DFT results

1. interstitial B at the coincidence interface of tetragonal MoSi2(110) with N-terminated WC-type TaN(0001), one solute atom per 0.71 nm², matched at 4:9 surface cells, rotated by 0.1°, TaN strained by 2.8% and 2.5%: r²SCAN (remark: this method missed its lab check; an idealized interface, with no sites tried inside the TaN; the host has moments that may be an artifact; the fracture surfaces are metastable) change in ideal work of separation per segregant atom, Rice-Wang thermodynamic model, segregant on the TaN fracture surface (negative if embrittling) -0.47 eV, change in work of separation per unit area, solute on the TaN fracture surface -0.11 J/m^2
2. C in an interstitial site at the commensurate NiAl(110)/3C-SiC(111) interface with Si termination on the SiC side, one solute atom per 1.16 nm², matched at 10:14 surface cells, rotated by 10.9°, SiC strained by 1.4% and -0.6%: r²SCAN (remark: this method missed its lab check; an idealized interface, with no sites tried inside the SiC) change in ideal work of separation per segregant atom, Rice-Wang thermodynamic model, segregant on the NiAl fracture surface (negative if embrittling) 0.10 eV
3. Ge at the coincidence interface of Mo(110) with Ru(0001), one solute atom per 1.05 nm², matched at 15:16 surface cells, rotated by 24.7°, Ru strained by 3% and 0.9%: PBEsol (remark: the same calculation in r2SCAN missed its lab check; an idealized interface, with no sites tried inside the Ru) Rice-Wang embrittlement energy per solute atom, signed negative for embrittlers and positive for cohesion enhancers, solute ending up on the Ru fracture surface -0.56 eV
4. Ti substituting for Si at the coincidence interface of tetragonal WSi2(110) with Si-terminated 3C-SiC(111), one solute atom per 0.71 nm², matched at 4:9 surface cells, rotated by 0.2°, SiC strained by -1.7% and -2.5%: RPBE (remark: the same calculation in r2SCAN missed its lab check; an idealized interface, with no sites tried inside the SiC; includes a transfer of charge that parted faces wouldn't have) change in ideal work of separation per segregant atom, Rice-Wang thermodynamic model, segregant on the SiC fracture surface (negative if embrittling) 1.66 eV
5. Ga at the Mo/TiN coincidence phase boundary, (110) plane of Mo against the Ti-terminated (111) plane of TiN, one solute atom per 0.98 nm², matched at 14:13 surface cells, rotated by 0.8°, TiN strained by 0.2% and -2.7%: RPBE (remark: the same calculation in r2SCAN missed its lab check; an idealized interface, with no sites tried inside the TiN) Rice-Wang embrittlement energy per solute atom, signed negative for embrittlers and positive for cohesion enhancers, solute ending up on the Mo fracture surface -0.81 eV
6. nitrogen at the [1-10] tilt Σ11 (113) symmetric coincidence-site-lattice grain boundary in FCC Au, one solute atom per 0.71 nm²: r²SCAN (remark: only its sign was checked against measurements) ΔW_sep per solute atom (Rice-Wang), as-cleaved solute site, negative for embrittlement -0.48 eV, ΔW_sep per unit area, no solute redistribution after cleavage -0.11 J/m^2
7. H sitting interstitially at the (011) twin boundary in TiSi2 (C54 structure), one solute atom per 1.13 nm², with a the shortest axis and c the longest: PBEsol (remark: not checked against measurements; the fracture surfaces are metastable; may depend strongly on the coverage) ΔW_sep per solute atom (Rice-Wang), as-cleaved solute site, negative for embrittlement -0.57 eV
8. C at the Σ11 (332)[1-10] symmetric tilt grain boundary in bcc W, one solute atom per 0.94 nm²: RPBE (remark: only its sign in r2SCAN was checked against measurements) ΔW_sep per solute atom (Rice-Wang), as-cleaved solute site, negative for embrittlement 0.65 eV
9. Ru substituting on the Co sublattice at the symmetric Σ9 (221)[1-10] tilt grain boundary in C1 (fluorite) CoSi2, one solute atom per 1.27 nm²: r²SCAN (remark: not checked against measurements; the fracture surfaces are metastable) ΔW_sep per solute atom (Rice-Wang), as-cleaved solute site, negative for embrittlement 0.22 eV, ΔW_sep per unit area, no solute redistribution after cleavage 0.03 J/m^2, E(solute at its as-cleaved free-surface site) − E(solute substituted in bulk CoSi2) -0.58 eV
10. interstitial C at the metastable form of the coincidence interface of Si-terminated NiSi2(111) with N-terminated TiN(111), one solute atom per 0.88 nm², matched at 7:12 surface cells, rotated by 10.9°, TiN strained by -2.8% and -2.8%: r²SCAN (remark: this method missed its lab check; an idealized interface, with no sites tried inside the TiN; the clean interface may be only metastable; the fracture surfaces are metastable; the conductor would break within itself first) change in ideal work of separation per segregant atom, Rice-Wang thermodynamic model, segregant on the NiSi2 fracture surface (negative if embrittling) -0.01 eV, change in work of separation per unit area, solute on the NiSi2 fracture surface 0.00 J/m^2
11. interstitial C at the coincidence interface of C54 TiSi2(001) with N-terminated wurtzite AlN(000-1), one solute atom per 0.79 nm², matched at 4:9 surface cells, rotated by 0.1°, AlN strained by 2.5% and 1.9%, with a the shortest axis and c the longest: RPBE (remark: the same calculation in r2SCAN missed its lab check; an idealized interface, with no sites tried inside the AlN; the fracture surfaces are metastable; the conductor would break within itself first; includes a transfer of charge that parted faces wouldn't have) change in ideal work of separation per segregant atom, Rice-Wang thermodynamic model, segregant on the AlN fracture surface (negative if embrittling) -1.24 eV
12. Ge at the Ru/TiN coincidence phase boundary, (0001) plane of Ru against the N-terminated (111) plane of TiN, one solute atom per 1.01 nm², matched at 16:13 surface cells, rotated by 13.9°, TiN strained by 0.3% and 0.3%: PBEsol (remark: the same calculation in r2SCAN missed its lab check; an idealized interface, with no sites tried inside the TiN) Rice-Wang embrittlement energy per solute atom, signed negative for embrittlers and positive for cohesion enhancers, solute ending up on the Ru fracture surface -1.31 eV
13. Cu substituting for Co at the coincidence interface of Si-terminated CoSi2(111) with Ru(0001), one solute atom per 0.86 nm², matched at 7:13 surface cells, rotated by 5.2°, Ru strained by 2% and 2%: PBEsol (remark: the same calculation in r2SCAN missed its lab check; an idealized interface, with no sites tried inside the Ru; the conductor would break within itself first) change in ideal work of separation per segregant atom, Rice-Wang thermodynamic model, segregant on the CoSi2 fracture surface (negative if embrittling) -0.30 eV
14. H at the fcc Cu Σ19(331)[1-10] symmetric tilt grain boundary, one solute atom per 1.11 nm²: r²SCAN (remark: only its sign was checked against measurements) Rice-Wang change in cleavage work per impurity atom (negative when embrittling), impurity at its minimum-energy site on either cleaved surface -0.58 eV, change in the Griffith work of interfacial separation due to the solute (most stable site on either fracture surface) -0.08 J/m^2
15. Y at the Σ11 symmetric tilt grain boundary of bcc Mo with boundary plane (332) and tilt axis [1-10], one solute atom per 0.93 nm²: r²SCAN (remark: only its sign was checked against measurements) ΔW_sep per solute atom (Rice-Wang), as-cleaved solute site, negative for embrittlement -1.07 eV, ΔW_sep per unit area, no solute redistribution after cleavage -0.18 J/m^2
16. substitutional Ti on Ru sites at the RuAl(110)/TiN(111) interface (N-terminated TiN), one solute atom per 1.64 nm², matched at 13:21 surface cells, rotated by 11.3°, TiN strained by 1.7% and -1.2%: PBEsol (remark: the same calculation in r2SCAN missed its lab check; an idealized interface, with no sites tried inside the TiN) change in ideal work of separation per segregant atom, Rice-Wang thermodynamic model, segregant on the RuAl fracture surface (negative if embrittling) 1.74 eV
17. carbon incorporated interstitially at the coincidence phase boundary between (111)-oriented Al3Sc and N-terminated, (111)-oriented TiN, one solute atom per 0.87 nm², matched at 1:4 surface cells, rotated by 0°, TiN strained by -3.4% and -3.4%: r²SCAN (remark: this method missed its lab check; an idealized interface, with no sites tried inside the TiN; the conductor would break within itself first) change in ideal work of separation per segregant atom, Rice-Wang thermodynamic model, segregant on the TiN fracture surface (negative if embrittling) -0.76 eV, change in work of separation per unit area, solute on the TiN fracture surface -0.14 J/m^2
18. MnP-type NiSi with Mo substituted on Si sites at the (011) twin boundary, one solute atom per 0.66 nm²: PBEsol (remark: not checked against measurements) Rice-Wang change in cleavage work per impurity atom (negative when embrittling), impurity at its minimum-energy site on either cleaved surface -0.56 eV
19. Ru substituting for Al at the coincidence interface of NiAl(110) with bcc Ta(110), one solute atom per 0.70 nm², matched at 2:3 surface cells, rotated by 0°, Ta strained by 0.1% and 0.1%: PBEsol (remark: the same calculation in r2SCAN missed its lab check; an idealized interface, with no sites tried inside the Ta; the conductor would break within itself first) Rice-Wang embrittlement energy per solute atom, signed negative for embrittlers and positive for cohesion enhancers, solute ending up on the Ta fracture surface 1.74 eV